## α-cristobalite SiO2(101) with 4.9 single silanols per nm², band of the O-H stretch of weakly hydrogen-bonded OH bonded to Si and Zr (one mode per cell) at the reacting site after the step Zr-O-H* + HfCl4 → Zr-O-HfCl3* + HCl (earlier: ZrCl4 binds at O-H and loses Cl as HCl, then H2O replaces the grafted group's Cl with OH, releasing HCl (three times)), 1.6 nm² cell
DFT-PBEsol results
remark: not checked against measurements; the product may have lower forms; rough, from few k-points
per-cell infrared absorption intensity summed over x and y in the surface plane: 370 km/mol

## NH2/H-terminated Si(100)-(2×1) (one of each per dimer, all NH2 on the same side of the dimer row), band of the scissor of NH2 bonded to Si (2 modes per cell) at the reacting site after the step N-H* + HfCl4 → N-HfCl3* + HCl, 1.2 nm² cell
DFT-PBEsol results
remark: not checked against measurements; the product may have lower forms; rough, from few k-points
per-cell infrared absorption intensity summed over x and y in the surface plane: 5.9 km/mol

## (0001)-oriented β-Si3N4 with 6.0 NH2 and 6.0 NH surface species per nm², band of the rock of CH3 bonded to Si (mixed with the Si-N stretch of NH2 bonded to Si; the highest in wavenumber of 3 such; 3 modes per cell) at the reacting site after the step N-H* + SiMe3Cl → N-SiMe3* + HCl, 1.5 nm² cell
DFT-PBEsol results
remark: not checked against measurements; the product may have lower forms
integrated IR absorption intensity per cell, polarised along the surface normal: 34 km/mol